Calculated properties

formula & symmetry & case & theory & remark & result \\
\hline
Ir(111) with 3.9×10¹⁴ cm⁻² Cl adsorbed on the terrace & - & etch step *IrCl2 + *Cl → IrCl3(g) (the Ir is an adatom, and takes Cl from the terrace), 1.02 nm² cell & transition-state theory on r2SCAN+rVV10 & not checked against measurements; the products lie above the transition state & log10 of the rate constant for crossing the barrier (in s⁻¹) at 25 °C 2.0; log10 of the rate constant for crossing the barrier (in s⁻¹) at 250 °C 6.3; log10 of the rate constant for crossing the barrier (in s⁻¹) at 600 °C 8.6 \\
InGaZnO4 (R3m) with Ce on 25% of the Ga sites (3.1×10²¹ cm⁻³) & - & crystal with Ga and Zn in separate layers, periodic array of neutral dopants, at the undoped r2SCAN lattice, no spin-orbit coupling & LAK on r2SCAN geometries & not checked against measurements; dopant states pin the Fermi level, so the carrier count is an estimate & mean energy of the second-lowest majority-spin Ce f level in the conduction band (above the valence band edge) 4.05 eV; bottom of the second-lowest majority-spin Ce f level in the conduction band (above the valence band edge) 3.10 eV; top of the second-lowest majority-spin Ce f level in the conduction band (above the valence band edge) 4.71 eV; filling of the second-lowest majority-spin Ce f level in the conduction band 0.0 %; share on Ce of the second-lowest majority-spin Ce f level in the conduction band 92 % \\
antipolar orthorhombic (Pbca) ZrO2 with Y on 6.25% of the cation sites, compensating vacancies on 1.56% of the O sites and uncompensated vacancies on 3.12% of the O sites & - & stress-free, one quasi-random Zr30Y2O61 cell & DFT-r2SCAN & not checked against measurements & short lattice constant of the pseudocubic cell 5.060 Å; length of the middle pseudocubic axis 5.111 Å; max(a$_{pc}$, b$_{pc}$, c$_{pc}$) 5.269 Å \\
O vacancy near the o-Hf$_{0.5}$Zr$_{0.5}$O$_2$(100)/a-SiO$_2$ interface & - & 0.3 Å into the orthorhombic Hf0.5Zr0.5O2 from interface 2, at a site bonded to 1 Hf + 1 Si + 1 Zr & HISS & one site in one model; a metastable level in HSE06; the defect moves or rebonds away from this site; the same calculation in HSE06 missed its lab check & Fermi energy, from the orthorhombic Hf$_{0.5}$Zr$_{0.5}$O$_2$ VBM, at which charge states +2 and +1 are equally stable 5.09 eV; Fermi energy, from the orthorhombic Hf$_{0.5}$Zr$_{0.5}$O$_2$ VBM, at which charge states +1 and 0 are equally stable 3.95 eV \\
Nb3Bi & Pm-3n & r2SCAN structure & DFT-PBEsol & - & ⟨v$_F$⟩ 3.42 ×10⁵ m/s \\
(001)-oriented polar orthorhombic Hf$_{0.5}$Zr$_{0.5}$O$_2$ (space group Pca2_1) between short-circuited (110)-oriented tungsten electrodes & - & 8 cation planes thick, ordered alloy, bcc W strained to fit the film, abrupt single-domain model, polarization counted from cubic fluorite, with 1/2 N added for each outermost cation at its top interface, polarized away from the top interface & LDA on r2SCAN+rVV10 geometries & not checked against measurements & electron barrier shift ΔΦ$_e$ at the upper interface (nonstoichiometric minus stoichiometric) 0.17 eV \\
reaction NH2* + O* → NH* + OH* on Ni/Si-terminated NiSi(010) (axes b < a < c) & - & - & RPBE//rev-vdW-DF2 & not checked against measurements & reaction energy E$_{rxn}$, non-interacting separate adsorbates 0.17 eV \\
hydroxylated monoclinic HfO2(-111), with 2.3 terminal OH and 2.3 bridging OH per nm² & - & band of the skeletal bend at Si bonded to two C, N and O (mixed with the Hf-O stretch of O bonded to Hf and Si; the higher in wavenumber of 2 such; one mode per cell) at the reacting site after the step O-H* + SiMe2(NMe2)2 → O-SiMe2(NMe2)* + HNMe2, 1.3 nm² cell & r2SCAN+rVV10 & not checked against measurements; the product may have lower forms; less sure, as it couples to atoms that were held & IR intensity per cell with the field normal to the surface 30 km/mol \\